NbNi2In in No. 123 by PBEsol → formation energy -0.16 eV per atom
In5Ga2N7 in No. 160 by PW91 (remark: doubtful: it includes the strain energy of another functional's geometry) → formation energy -0.13 eV per atom
InAl2P3 in No. 44 by PET-OMAD-S+D3(BJ) (machine-learned potential) → formation energy -0.39 eV per atom
BiSb3Te6 in No. 8, two-dimensional (2D) nanosheet, 1-layer by PET-OMAD-S (machine-learned potential) (remark: doubtful: it includes the strain energy of another functional's geometry) → formation energy -0.01 eV per atom
ordered W0.5Mo0.5O3 in No. 6, two-dimensional (2D) nanosheet, 1-layer by LDA (remark: doubtful: it includes the strain energy of another functional's geometry) → formation energy -2.30 eV per atom
GeBiSbTe4 in R3m, sheet, 1 layer by r²SCAN+rVV10 → formation energy -0.09 eV per atom
ZrNb3N4 in No. 221 by PBEsol (remark: doubtful: it includes the strain energy of another functional's geometry) → formation energy -1.39 eV per atom
ZrMoN2 in No. 187 by PBEsol → formation energy -1.12 eV per atom